Calculated properties

crystal; system; method; remark; result
tetragonal MgGeP2 (110)/GaSe (0001) [P-6m2] heterojunction; -; r²SCAN+rVV10 with HSE06 band edges; -; "E_v(MgGeP2) - E_v(GaSe) -0.20 eV; E_c(MgGeP2) - E_c(GaSe) 0.11 eV"
cubic RuAl (110) on top of orthorhombic YCrO3 (100); -; r²SCAN+rVV10 with HSE06 band edges; this method failed a lab check: a barrier's change between two metals on one substrate; "E_c − E_F at the interface 1.41 eV; E_F − E_v at the interface 3.02 eV"
ScRh on an InGaP2 (001) substrate; -; DFT (r2SCAN); -; interfacial energy σ 0.21 J/m^2
NiAl (110)/baddeleyite-structured HfO2 (−111) interface; -; r²SCAN+rVV10 with HSE06 band edges; -; E_c − E_F at the interface 1.95 eV
SiO2/Si(111) abrupt interface with Se substituted for Si; 1.95×10¹⁴ per cm²; DFT (r2SCAN); "another sort of site lies lower; energies inside the oxide are probably several eV too high; a lone dopant may differ; an idealized interface; this method failed its lab check"; energy change on moving the impurity from the main interface site to the O site in the bulk of SiO2 -0.74 eV
Fd-3m Ca2Ta2O7(110) on Pnma GeSe(001); -; r²SCAN+rVV10 with HSE06 band edges; -; "E_v(Ca2Ta2O7) - E_v(GeSe) -1.97 eV; E_c(Ca2Ta2O7) - E_c(GeSe) 0.41 eV"
film of hexagonal TiB2 (10-11) on tetragonal InPS4 (100); -; r²SCAN+rVV10; -; "shortest interatomic distance across the interface 1.84 Å; interface dipole potential step ΔV -0.94 eV"
VPt2 on a SiGe (100) substrate; -; DFT (r2SCAN); -; interfacial energy σ -0.32 J/m^2
monolayer HfSe2 on In(101); -; r²SCAN+rVV10; -; "work per unit area to rigidly separate the interface 0.470 J/m^2; sheet-to-surface distance 3.078 Å; contact work function 3.919 eV; vacuum level change (sheet-covered minus bare surface) 0.942 eV"
crystalline Ir3Hf on an a-Al2O3 substrate, with 4.5 interfacial O atoms per nm²; -; DFT (r2SCAN); a learned potential made the glass; "work function of the metal surface exposed by separating the interface 4.642 eV; unrelaxed W_ad 2.873 J/m^2"
ZnS0.125Te0.875–GaP0.3125Sb0.6875 heterointerface, (110) orientation, at the in-plane lattice constant of InP; -; HSE06+SOC; -; "E_v(ZnS0.125Te0.875) - E_v(GaP0.3125Sb0.6875) -0.560 eV; calculated bandgap of ZnS0.125Te0.875 1.898 eV; calculated bandgap of GaP0.3125Sb0.6875 0.833 eV"
largely disordered HfNi on an a-ZrO2 substrate, with 4.5 interfacial O atoms per nm²; -; r²SCAN with HSE06 band edges; "a learned potential made the glass; doubtful"; E_F − E_v at the interface 4.275 eV
largely disordered Al on an a-ZrO2 substrate, with 7 interfacial O atoms per nm²; -; DFT (r2SCAN); "a learned potential made the glass; this method failed its lab check"; effective work function 3.405 eV
Ir (111)/SrMoO4 (112) interface; -; r²SCAN+rVV10; this method failed a lab check: a work of adhesion's change between two substrates; "separation work 0.77 J/m^2; work of adhesion W_ad (at most 2γ_metal) 0.77 J/m^2; Young's contact angle 137 °"
HfLu on an a-ZrO2 substrate; -; DFT (r2SCAN); "a learned potential made the glass; this method failed a lab check: effective work function on HfO₂"; effective work function 3.608 eV
tetragonal InGaSb2 (112) [zincblende (110)]/tetragonal CdZnTe2 (100) [zincblende (110)] heterojunction, lattice match 3; -; hybrid DFT (HSE06); not checked against measurements; "E_v(InGaSb2) - E_v(CdZnTe2) 0.78 eV; E_c(InGaSb2) - E_c(CdZnTe2) -0.64 eV"
Pd3B on an InP (100) substrate; -; r²SCAN with HSE06 band edges; this method failed its lab check; "E_c − E_F at the interface 0.42 eV; E_F − E_v at the interface 0.91 eV"
P42/mnm MgF2(100) on Fm-3m Cu(110); -; r²SCAN+rVV10; this method missed its lab check; static dielectric constant ε_⊥ of the film perpendicular to its plane 5.38
β-Al0.5In0.25Ga1.25O3–β-Al0.5Ga1.5O3 heterointerface, (010) orientation, at the in-plane lattice constant of β-Ga2O3; -; a dielectric-dependent hybrid+SOC; this method failed a lab check: barrier for holes; E_v(β-Al0.5In0.25Ga1.25O3) - E_v(β-Al0.5Ga1.5O3) 0.034 eV
film of cubic Ni3Si (100) on cubic Cu3Au (100); -; r²SCAN+rVV10; -; "ideal work of separation (W_sep) 4.40 J/m^2; shortest interatomic distance across the interface 2.38 Å; Φ(Ni3Si) − Φ(Cu3Au) 0.61 eV"
cubic Nb3Al2C (110) on top of monoclinic ZrS3 (001); -; r²SCAN+rVV10 with HSE06 band edges; this method failed a lab check: a barrier's change between two metals on one substrate; "E_c − E_F at the interface 0.10 eV; E_F − E_v at the interface 1.86 eV"
RhSi on ZnO(000-1); -; DFT (r2SCAN); -; interfacial energy σ 0.07 J/m^2
cubic NiSi2 (110) on top of rhombohedral CsGeI3 (11-20); -; r²SCAN+rVV10 with HSE06 band edges; this method failed a lab check: a barrier's change between two metals on one substrate; "E_c − E_F at the interface 0.38 eV; E_F − E_v at the interface 0.69 eV"
monoclinic Ir4Si5 (100) on top of rhombohedral RbSmO2 (0001); -; r²SCAN+rVV10 with HSE06 band edges; "this method failed a lab check: a barrier's change between two metals on one substrate; 4f levels left out"; "E_c − E_F at the interface 4.19 eV; E_F − E_v at the interface 0.69 eV"